1. cubic BN, complex formed by Si replacing B and an interstitial H atom: PBE0 trap level Et − Ev (+2/0) 2.86 eV
2. CaRh2Sn2 in P4/nmm, (100) surface, ending in CaRh2Sn2 over CaRh2Sn2: r2SCAN work function Φ 4.04 eV